r2SCAN gives Ba3Au2Ge4 (C2/m) a calculated E<sub>gap</sub> with SO coupling of 0.00 eV.

r2SCAN predicts that the copper gold germanide Cu<sub>4</sub>Au<sub>5</sub>Ge (P4/mmm, No. 123) has a calculated E<sub>gap</sub> with SO coupling of 0.00 eV.

r2SCAN+rVV10 gives intermetallic Ba<sub>2</sub>Pd<sub>4</sub>AgBi<sub>3</sub> (P-4m2, No. 115) a calculated E<sub>gap</sub> with SO coupling of 0.00 eV.

r2SCAN gives the strontium palladium copper antimonide SrPdCuSb<sub>2</sub> (P4/nmm, No. 129) a calculated E<sub>gap</sub> with SO coupling of 0.00 eV.

HSE06 predicts that MgSn4As5 (P3m1) has a calculated E<sub>gap</sub> with SO coupling of 0.00 eV.

r2SCAN predicts that intermetallic Hf<sub>2</sub>Nb<sub>2</sub>Al<sub>3</sub> (P6/mmm, No. 191) has a calculated E<sub>gap</sub> with SO coupling of 0.00 eV.

r2SCAN+rVV10 predicts that the magnesium indium telluride Mg<sub>3</sub>InTe<sub>4</sub> (I-42m, No. 121) has a calculated E<sub>gap</sub> with SO coupling of 0.00 eV.

HSE06 predicts that Sb<sub>10</sub>Se<sub>3</sub> (R-3m, No. 166) has a calculated E<sub>gap</sub> with SO coupling of 0.00 eV.

HSE06 predicts that Cu<sub>2</sub>Bi<sub>2</sub>SrO<sub>4</sub>Te<sub>2</sub> (I4/mmm, No. 139) has a calculated E<sub>gap</sub> with SO coupling of 0.00 eV.

r2SCAN gives ordered MnSb<sub>0.5</sub>As<sub>0.5</sub> (P-6m2, No. 187) a calculated E<sub>gap</sub> with SO coupling of 0.00 eV.

r2SCAN+rVV10 gives Y3BiP2 (P-3m1) a calculated E<sub>gap</sub> with SO coupling of 0.00 eV.

r2SCAN predicts that the barium nickel platinum germanide Ba<sub>2</sub>NiPt<sub>4</sub>Ge<sub>3</sub> (P-4m2, No. 115) has a calculated E<sub>gap</sub> with SO coupling of 0.00 eV.

HSE06 predicts that Cu2Au2Si (Fmm2) has a calculated E<sub>gap</sub> with SO coupling of 0.00 eV.

r2SCAN gives CaPdAu2 (P4/mmm) a calculated E<sub>gap</sub> with SO coupling of 0.00 eV.

r2SCAN predicts that intermetallic Ca<sub>8</sub>IrGa<sub>2</sub> (C2/m, No. 12) has a calculated E<sub>gap</sub> with SO coupling of 0.00 eV.

r2SCAN predicts that intermetallic TiRhIrIn (F-43m, No. 216) has a calculated E<sub>gap</sub> with SO coupling of 0.00 eV.